Crystal, Space group, Theory, Remark, Ratio of bulk to shear moduli (K/G), Longitudinal acoustic velocity [km/s], Transverse acoustic velocity [km/s], Average elastic wave velocity v_m [km/s], Debye temperature T_D [K], Glass limit of κ_lat [W/(m·K)]
orthorhombic Ca2LaAu3, Cmmm, DFT (r2SCAN), "metallic, and in good metals electrons carry most of the heat", 2.53, 3.21, 1.63, 1.83, 187, 0.43
orthorhombic Sc6Ru5In, Immm, DFT (r2SCAN), "metallic, and in good metals electrons carry most of the heat", 2.22, 5.52, 2.93, 3.27, 378, 0.95
orthorhombic Ni5O8, Imm2, r²SCAN+U, -, 2.80, 6.46, 3.18, 3.57, 492, 1.5
rhombohedral La12Co7Al, R-3, DFT (r2SCAN), "metallic, and in good metals electrons carry most of the heat", 2.51, 2.59, 1.32, 1.48, 146, 0.32
orthorhombic HfTi2Se, Cmcm, DFT (r2SCAN), "metallic, and in good metals electrons carry most of the heat", 1.80, 5.35, 3.02, 3.36, 386, 0.94
tetragonal RhIrTaO6, P4_2nm, DFT (r2SCAN), -, 2.82, 6.41, 3.14, 3.53, 472, 1.4
tetragonal TiMoN, P4/nmm, DFT (r2SCAN), "metallic, and in good metals electrons carry most of the heat", 1.91, 7.71, 4.28, 4.77, 624, 1.7
trigonal KW3Cl9, P-31m, r²SCAN+U, -, 1.88, 2.32, 1.30, 1.44, 145, 0.31
tetragonal LaMg2InGe, I4mm, DFT (r2SCAN), "metallic, and in good metals electrons carry most of the heat", 1.75, 4.43, 2.52, 2.81, 288, 0.63
ZnMn2GeO6, R3, r²SCAN+U, -, 2.64, 6.92, 3.47, 3.89, 535, 1.6
tetragonal Mn12Zn4CN3, P4/mmm, DFT (r2SCAN), "metallic, and in good metals electrons carry most of the heat", 1.51, 6.03, 3.58, 3.96, 510, 1.4
rhombohedral ScTaV2O6, R3, r²SCAN+U, -, 2.37, 6.71, 3.49, 3.90, 518, 1.5
orthorhombic La2NiN, Cmcm, DFT (r2SCAN), "metallic, and in good metals electrons carry most of the heat", 2.26, 4.27, 2.25, 2.52, 274, 0.65
tetragonal Sc2Rh4Pt2B, I4/mmm, DFT (r2SCAN), "metallic, and in good metals electrons carry most of the heat", 2.31, 5.44, 2.85, 3.19, 391, 1.1
monoclinic CoAsO4, C2/m, r²SCAN+U+rVV10, -, 1.44, 5.65, 3.39, 3.75, 515, 1.5
tetragonal SrPtAgGa2, P4/nmm, DFT (r2SCAN), "metallic, and in good metals electrons carry most of the heat", 3.83, 3.63, 1.60, 1.80, 195, 0.50
rhombohedral Zr2Te3, R-3, r²SCAN+rVV10, "metallic, and in good metals electrons carry most of the heat", 1.52, 4.04, 2.40, 2.65, 259, 0.53
rhombohedral NiTi2(PO4)3, R-3c, r²SCAN+U, -, 2.30, 8.30, 4.36, 4.87, 632, 1.8
orthorhombic Nb8Pd, Fmmm, DFT (r2SCAN), "metallic, and in good metals electrons carry most of the heat", 3.53, 5.32, 2.41, 2.72, 311, 0.83
triclinic Y2Te5O13, P-1, r²SCAN+rVV10, -, 1.45, 4.00, 2.40, 2.65, 320, 0.80
trigonal CaAu2Zn2Ga, P-3m1, DFT (r2SCAN), "metallic, and in good metals electrons carry most of the heat", 3.76, 3.23, 1.43, 1.62, 180, 0.47
orthorhombic AgMnAuO4, Imma, r²SCAN+U, -, 4.26, 4.59, 1.94, 2.20, 281, 0.87
tetragonal Ti6FeRu, I4/mmm, DFT (r2SCAN), "metallic, and in good metals electrons carry most of the heat", 2.07, 6.18, 3.35, 3.74, 447, 1.2
Cs2MnP2Se6, P21/c, r²SCAN+rVV10, -, 2.13, 2.67, 1.43, 1.60, 154, 0.32